DFT results

reaction Hf(N(CH3)2)(NH2)(Cp)* → Hf(HN(CH3)2)Cp(NH)* on Hf/N-terminated HfN(100) by rev-vdW-DF2 (remark: this method missed its lab check) → activation energy from the adsorbed reactant 2.08 eV
WF₆* → WF₅* + F* on H-precovered, Si-terminated tetragonal WSi₂(112) (7.2 H/nm²), supercell area of 1.24 nm² by r²SCAN+rVV10//rev-vdW-DF2 (remark: the same calculation in rev-vdW-DF2 missed its lab check on clean surfaces' barriers; the layer rearranges into a higher form than its reference, and a lower one may exist; only an estimate, as no saddle converged) → activation energy from the adsorbed reactant 0.69 eV
NH₃(ads) → NH₂(ads) + H(ads) on the Rh(100) surface by rev-vdW-DF2 (remark: this method missed its lab check) → activation energy from the adsorbed reactant 0.98 eV, Ea,app (from the gas-phase reactant) -0.19 eV
the reaction AlH(CH3)2* → Al(CH3)2* + H* on Al/Ni-terminated NiAl(110) precovered with 1.2 iPr-amd per nm², 1.64 nm² cell, iPr-amd: N,N'-diisopropylacetamidinate by optB88-vdW//rev-vdW-DF2 (remark: the same calculation in rev-vdW-DF2 missed its lab check on clean surfaces' barriers) → activation energy from the adsorbed reactant 0.09 eV, reverse Ea relative to isolated adsorbed products 0.22 eV, Ea,app (from the gas-phase reactant) -1.67 eV
Mo((CH₃)₃CN)2(N(CH₃)₂)2* → Mo(CH₃C(CH₂)(CH₃)N)((CH₃)₃CN)(N(CH₃)₂)2* + H* on Mo(110) with 4.6 CO/nm² preadsorbed, supercell area of 1.75 nm² by r²SCAN+rVV10//rev-vdW-DF2 (remark: the same calculation in rev-vdW-DF2 missed its lab check on clean surfaces' barriers) → activation energy from the adsorbed reactant 0.71 eV, transition-state destabilisation relative to the clean surface, both energies referenced to the gas (positive = less stable) 0.09 eV
the reaction SiH3Cl* → SiH2Cl* + H* on Si-terminated IrSi(011) (axes b < a < c) precovered with 10.2 F per nm², 1.57 nm² cell by optB88-vdW//rev-vdW-DF2 (remark: the same calculation in rev-vdW-DF2 missed its lab check on clean surfaces' barriers; the surface itself rearranges; the layer rearranges into a lower form than its reference; an adsorbed state may be short-lived; it may split as it lands; the layer has a lower arrangement that the search missed; the saddle has no imaginary mode on a rigid slab; counts from the reactant's rearranged layer; the top may be too high, as its layer is in a higher form than the reactant's; the search may have missed a lower arrangement of the layer; may include a further rebuilding of the surface; DFT didn't follow the whole path) → activation energy from the adsorbed reactant 0.51 eV
adsorbed CH₄ → adsorbed CH₃ + adsorbed H on η2-CuAl(001) with Al/Cu termination, lattice axes labelled so that b < c < a by optB88-vdW//rev-vdW-DF2 (remark: the same calculation in rev-vdW-DF2 missed its lab check) → activation energy from the adsorbed reactant 1.47 eV, Ea,app (from the gas-phase reactant) 1.30 eV
reaction Mo(N(CH3)2)2* → Mo(N(CH3)2)* + N(CH3)2* on Mo/Si-terminated tetragonal MoSi2(110) by optB88-vdW//rev-vdW-DF2 (remark: the same calculation in rev-vdW-DF2 missed its lab check) → activation energy from the adsorbed reactant 1.51 eV
the reaction cyclo[CCH2CH2CHCCHCH2CH]* → cyclo[CCHCH2CHCCHCH2CH]* + H* on Pt(111) by rev-vdW-DF2 (remark: this method missed its lab check) → activation energy from the adsorbed reactant 0.78 eV
reaction SiH2Cl2* → SiH2Cl* + Cl* on Ni-terminated δ-Ni2Si(100) (axes b < a < c) precovered with 5.7 Cl per nm², supercell area of 1.05 nm² by r²SCAN+rVV10//rev-vdW-DF2 (remark: the same calculation in rev-vdW-DF2 missed its lab check on clean surfaces' barriers; the layer rearranges into a higher form than its reference, and a lower one may exist; the barrier may be too high, as the path starts above the reactants' lowest state) → activation energy from the adsorbed reactant 0.83 eV
reaction Ir(C2H4)2(acac)* → Ir(C2H4)2* + acac* on Ir(211) precovered with 2.2 Si per nm², 1.82 nm² cell, acac: acetylacetonate by r²SCAN+rVV10//rev-vdW-DF2 (remark: the same calculation in rev-vdW-DF2 missed its lab check on clean surfaces' barriers; an adsorbed state may be short-lived) → activation energy from the adsorbed reactant 0.62 eV
F transfer from adsorbed SiCl₃F to the Ni/Si-terminated NiSi(010) surface (unit cell with b < a < c) to give SiCl₃* and F* by optB88-vdW//rev-vdW-DF2 (remark: the same calculation in rev-vdW-DF2 missed its lab check; only an estimate, as no saddle converged) → activation energy from the adsorbed reactant 0.41 eV, Ea,app (from the gas-phase reactant) -0.07 eV
reaction (CH3)2NNH2* → N(CH3)2* + NH2* on Ru(0001) precovered with 2.9 tmm per nm², 1.02 nm² cell, tmm: trimethylenemethane by optB88-vdW//rev-vdW-DF2 (remark: the same calculation in rev-vdW-DF2 missed its lab check on clean surfaces' barriers) → activation energy from the adsorbed reactant 0.52 eV, transition-state destabilisation relative to the clean surface, both energies referenced to the gas (positive = less stable) 1.45 eV
formation of RuCl₃* and CH₃CH(CH₂)CH₃* from Ru(CH₃CH(CH₂)CH₃)Cl₃* on RuAl(110) terminated by both Al and Ru atoms by rev-vdW-DF2 (remark: this method missed its lab check) → activation energy from the adsorbed reactant 0.77 eV
dissociation of adsorbed SiH₂Cl₂ into adsorbed SiH₂Cl and adsorbed Cl on the Si-terminated (011) surface of PtSi (b < a < c setting) precovered with 5.1 F per nm², supercell area of 1.58 nm² by r²SCAN+rVV10//rev-vdW-DF2 (remark: the same calculation in rev-vdW-DF2 missed its lab check on clean surfaces' barriers) → activation energy from the adsorbed reactant 1.80 eV, Ea,app (from the gas-phase reactant) 1.38 eV
reaction Co(tmeda)Cl2* → Co(CH3N(CH2)CH2CH2N(CH3)CH3)Cl2* + H* on Si-terminated CoSi2(111) precovered with 8.1 Cl per nm², 1.49 nm² cell, tmeda: tetramethylethylenediamine by rev-vdW-DF2 (remark: this method missed its lab check on clean surfaces' barriers; the surface itself rearranges; the barrier may be far too high, as the path may not begin at the reactant's lowest pose) → activation energy from the adsorbed reactant 2.42 eV
the reaction Co(iPr-dad)2* → Co(iPr-dad)* + iPr-dad* on Co/Si-terminated CoSi(100) precovered with 5.1 Cl per nm², 1.56 nm² cell, iPr-dad: 1,4-diisopropyl-1,4-diazabutadiene by r²SCAN+rVV10//rev-vdW-DF2 (remark: the same calculation in rev-vdW-DF2 missed its lab check on clean surfaces' barriers; the energy of spin polarization is rev-vdW-DF2's; the barrier may be far too high, as the path may not begin at the reactant's lowest pose; the surface itself rearranges; the layer rearranges into a higher form than its reference, and a lower one may exist; a lower path may have been missed; DFT didn't follow the whole path; the slab's lower magnetic state isn't used; may be off by tenths of an eV, from the treatment of spin) → activation energy from the adsorbed reactant 2.69 eV
fragmentation of Si(CH₃)₃(OC(CH₃)(CHC(CH₃)(O))) adsorbed on Ni(111) into the surface species Si(CH₃)₃ and 2,4-pentanedionate, acac: acetylacetonate by rev-vdW-DF2 (remark: this method missed its lab check) → activation energy from the adsorbed reactant 1.12 eV, Ea,app (from the gas-phase reactant) -0.81 eV
hydrogen transfer to the surface (CH₃CH(CH₂)CH₃* → CH₃C(CH₂)CH₃* + H*) on θ-CuAl₂(001) with Al termination and an initial N adatom density of 8.2 nm⁻², supercell area of 1.46 nm² by r²SCAN+rVV10//rev-vdW-DF2 (remark: the same calculation in rev-vdW-DF2 missed its lab check on clean surfaces' barriers; the surface itself rearranges; the layer rearranges into a higher form than its reference, and a lower one may exist; the layer has a lower arrangement that the search missed; the search may have missed a lower arrangement of the layer; may include a further rebuilding of the surface) → activation energy from the adsorbed reactant 0.89 eV
fragmentation of surface-bound Al(C₂H₅)₃ into Al(C₂H₅)₂ and C₂H₅ adsorbates on Al-terminated Al₃Ti(110) after preadsorption of 7.1 × 10¹⁴ Br atoms/cm², supercell area of 1.4 nm² by optB88-vdW//rev-vdW-DF2 (remark: the same calculation in rev-vdW-DF2 missed its lab check on clean surfaces' barriers; the surface itself rearranges; the layer has a lower arrangement that the search missed; the search may have missed a lower arrangement of the layer; may include a further rebuilding of the surface; only an estimate, as no saddle converged) → activation energy from the adsorbed reactant 1.47 eV
reaction Ta(NH3)Cp(CO)3* → Ta(NH3)Cp(CO)2* + CO* on N-terminated ε-TaN(10-11) by r²SCAN+rVV10//rev-vdW-DF2 (remark: the same calculation in rev-vdW-DF2 missed its lab check; the barrier may be too low, as DFT didn't follow the whole path) → activation energy from the adsorbed reactant 0.52 eV
H elimination from adsorbed SiHCl₃ to adsorbed SiCl₃ on Si-terminated ZrSi₂(021) (lattice axes c < a < b) by r²SCAN+rVV10//rev-vdW-DF2 (remark: the same calculation in rev-vdW-DF2 missed its lab check) → activation energy from the adsorbed reactant 0.20 eV, Ea,app (from the gas-phase reactant) -0.19 eV
surface step Al(acac)(CH₃)₂* → Al(acac)(CH₃)* + CH₃* over Cu(111), acac: acetylacetonate by r²SCAN+rVV10//rev-vdW-DF2 (remark: the same calculation in rev-vdW-DF2 missed its lab check) → activation energy from the adsorbed reactant 0.51 eV, Ea,app (from the gas-phase reactant) -0.44 eV
elementary step CH₃OH* → CH₃O* + H* at the Si/Ti-terminated (0001) surface of Ti₅Si₃ by rev-vdW-DF2 (remark: this method missed its lab check; the program warned about an electronic state; the saddle is mainly another motion than the bond's breaking) → activation energy from the adsorbed reactant 0.17 eV, Ea,app (from the gas-phase reactant) -0.91 eV
the reaction RhCl(CO)2* → Rh(CO)2* + Cl* on Al/Rh-terminated RhAl(110) precovered with 4.0 C2H5 per nm², 1.01 nm² cell by optB88-vdW//rev-vdW-DF2 (remark: the same calculation in rev-vdW-DF2 missed its lab check on clean surfaces' barriers) → activation energy from the adsorbed reactant 0.04 eV, Ea,app (from the gas-phase reactant) -2.97 eV
SiH₂I₂* dissociation to SiH₂I* + I* on the Ru/Si termination of CsCl-type RuSi(110), O-precovered at 12.3 nm⁻², supercell area of 0.97 nm² by RPBE//rev-vdW-DF2 (remark: the surface itself rearranges; the layer rearranges into a lower form than its reference; it may split as it lands; the layer has a lower arrangement that the search missed; counts from the reactant's rearranged layer; the search may have missed a lower arrangement of the layer; may include a further rebuilding of the surface; the reactant is unbound in this method, so this means little) → activation energy from the adsorbed reactant 2.04 eV